Formula & Space group & Functional & Result \\
\hline
Zn₂SnSiAs₄ & No. 121 & r2SCAN meta-GGA & As 4s PDOS per atom integrated over occupied states 1.7; occupied As 4s band center relative to the valence band maximum -11.04 eV; As 4p PDOS per atom integrated over occupied states 4.0; occupied As 4p band center relative to the valence band maximum -3.02 eV \\
ScMgGa₄ & No. 71 & r2SCAN meta-GGA & interband ε_2 at 3 eV 23; interband ε_2 at 5 eV 7.4 \\
FeB-type MnB & No. 62 & r2SCAN meta-GGA & Drude plasma frequency 2.73 eV; v_F,rms 3.54 ×10⁵ m/s; ρ_0 × λ 24.4 ×10⁻¹⁶ Ω m²; minimum plasma frequency 2.71 eV; maximum plasma frequency 2.74 eV; ρ_0λ along the best axis 23.5 ×10⁻¹⁶ Ω m² \\
Ca₃OsN₃ & No. 176 & r2SCAN meta-GGA & Ca-site V_zz 3.80 ×10²¹ V/m²; (V_xx − V_yy)/V_zz at the Ca site 0.30; magnitude of the Ca quadrupole coupling constant 3.74 MHz; highest Ca NQR frequency 0.795 MHz; N-site V_zz 0.80 ×10²¹ V/m²; (V_xx − V_yy)/V_zz at the N site 0.63 \\
K₆Na₃AlSb₄ & No. 194 & r²SCAN+rVV10 & occupied Sb 5p band center relative to the valence band maximum -0.89 eV \\
Y₂ZrIr₂ & No. 71 & r2SCAN meta-GGA & ΔH_f -0.82 eV/atom \\
NaLiPaS₃ & No. 11 & r2SCAN meta-GGA & net magnetic moment μ 0.00 μB/atom \\
AgIrVO6 & P-31c & r2SCAN meta-GGA & relative change in magnetic moment per unit volumetric strain, (dM/M)/(dV/V) 1.92; bulk modulus under hydrostatic loading 78.7 GPa \\